Calculated properties

| Formula | Case | Theory | Remark | Result |
|---|---|---|---|---|
| indium gallium oxide (amorphous, 2 In per 1 Ga) | In atom (bonded to 6 O; to 5 O without the defect; 3.45 Å from the defect) at an O vacancy with one H 2.8 Å away (charge -1; as H on metal; the missing O was bonded to 2 In and 2 Ga; the metals nearest to the vacant site are In at 1.8 Å, Ga at 1.9 Å, In at 2.2 Å, Ga at 2.5 Å and Ga at 3.6 Å) | LAK on r2SCAN geometries | such values missed their lab check, which had only other elements; a learned potential made the glass; metals trap two of the electrons, and in HSE06 such forms are almost never as stable as charge +1; includes a lasting rearrangement of the glass | C_Q (e²qQ/h) of ¹¹⁵In -204 MHz |
| indium gallium oxide (amorphous, 1 In per 1 Ga) | In atom (bonded to 5 O; 3.74 Å from the defect) at an O vacancy (charge +2; the missing O was bonded to 2 In and 1 Ga; nearest metals In at 2.3 Å, In at 2.4 Å, Ga at 3.3 Å, In at 3.4 Å and In at 3.6 Å) | DFT-r2SCAN | such values missed their lab check, which had only other elements; a learned potential made the glass | C_Q (e²qQ/h) of ¹¹⁵In 133 MHz; η_Q 0.87 |
| indium gallium oxide (amorphous, 3 In per 1 Ga) | In atom (bonded to 6 O; 3.83 Å from the defect) at an O vacancy (charge +2; the missing O was bonded to 2 In and 1 Ga; nearest metals Ga at 2.3 Å, In at 2.5 Å, In at 2.5 Å, Ga at 2.6 Å and In at 2.9 Å) | LAK on r2SCAN geometries | such values missed their lab check, which had only other elements; a learned potential made the glass | C_Q (e²qQ/h) of ¹¹⁵In 71 MHz |
| amorphous In-Zn oxide (In:Zn = 5:1) | In atom (bonded to 5 O; to 6 O without the defect; 2.32 Å from the defect) at an O vacancy (charge 0; the missing O was bonded to 4 In; nearest metals In at 1.9 Å, In at 2.3 Å, In at 2.5 Å, In at 2.7 Å and Zn at 3.1 Å) | HSE06 on r2SCAN geometries | such values missed their lab check, which had only other elements; a learned potential made the glass; it may ionize in a larger cell | C_Q (e²qQ/h) of ¹¹⁵In 223 MHz |